Simulation summary

| formula | symmetry | case | theory | remark | result |
|---|---|---|---|---|---|
| ScGe | Cmcm | - | DFT-LDA | - | N(E) within ~0.2 eV of EF 0.528 states/eV per atom; mean carrier speed at the Fermi energy 4.290 10⁵ m/s |
| ZrPd3Au2 | Cmmm | +1% biaxial strain in the (001) plane | r2SCAN meta-GGA | - | N(E) within ~0.2 eV of EF 0.323 states/eV per atom; strain energy Es 1.966 meV atom⁻¹; average in-plane stress (tensile positive) 1.885 GPa |
| AuPdIn2 | Pm | - | HSE06 hybrid DFT | - | N(E) within ~0.2 eV of EF 0.299 states/eV per atom |
| ZrZnGa2 | P4/mmm | - | r2SCAN+SOC | - | N(E) within ~0.2 eV of EF 0.224 states/eV per atom; mean carrier speed at the Fermi energy 9.687 10⁵ m/s |
| CuPt | P4/mmm | - | AM05 | - | N(E) within ~0.2 eV of EF 1.040 states/eV per atom; mean carrier speed at the Fermi energy 3.702 10⁵ m/s |
| CaRuNiSi2 | I-4m2 | on the lattice of CaRuPtSi2 | HSE06 hybrid DFT | - | N(E) within ~0.2 eV of EF 0.280 states/eV per atom |
| CrB-type ScSi | Cmcm | -3% uniaxial strain along [010] | TPSS | - | N(E) within ~0.2 eV of EF 0.519 states/eV per atom; mean carrier speed at the Fermi energy 4.333 10⁵ m/s |
| ordered Mo2Sn0.5Ge0.5C | P-6m2 | - | DFT (PBEsol) | - | N(E) within ~0.2 eV of EF 0.581 states/eV per atom |
| VRuPtAu | Pmmm | +3% biaxial strain in the (100) plane | DFT (PBEsol) | - | N(E) within ~0.2 eV of EF 0.981 states/eV per atom; mean carrier speed at the Fermi energy 2.702 10⁵ m/s; spin polarization P close to the Fermi level 47.34 %; largest local spin magnetic moment μ_spin 0.819 μB; strain energy Es 24.30 meV atom⁻¹; average in-plane stress (tensile positive) 8.431 GPa |
| D019 Ni3Sn | - | +1.2% uniaxial strain along [1-100] | DFT (PBEsol) | - | N(E) within ~0.2 eV of EF 0.597 states/eV per atom; strain energy Es 1.237 meV atom⁻¹; tension-positive uniaxial stress 2.612 GPa |
| TaRh | Pmma | on the lattice of MoRh | PBEsol+SOC | - | N(E) within ~0.2 eV of EF 0.869 states/eV per atom; mean carrier speed at the Fermi energy 4.297 10⁵ m/s |
| NiMoO3 | R-3 | -1% biaxial strain in the (0001) plane | r2SCAN+rVV10 | - | N(E) within ~0.2 eV of EF 0.280 states/eV per atom; spin polarization P close to the Fermi level 78.35 %; largest local spin magnetic moment μ_spin 1.471 μB; strain energy Es 2.038 meV atom⁻¹; average in-plane stress (tensile positive) -3.373 GPa |
| rhombohedral Sb | R-3m | -3% biaxial strain in the (10-10) plane | HSE06 hybrid DFT | - | N(E) within ~0.2 eV of EF 0.062 states/eV per atom; strain energy Es 9.651 meV atom⁻¹; average in-plane stress (tensile positive) -1.711 GPa |
| Hf4PtZn | Cmmm | - | DFT (PBEsol) | - | N(E) within ~0.2 eV of EF 0.627 states/eV per atom |
| CaLuS2 | P4/mmm | - | LDA+SOC | - | N(E) within ~0.2 eV of EF 0.266 states/eV per atom; mean carrier speed at the Fermi energy 8.324 10⁵ m/s |
| TiSn2S6 | P-31m | - | DFT-LDA | doubtful | N(E) within ~0.2 eV of EF 0.151 states/eV per atom |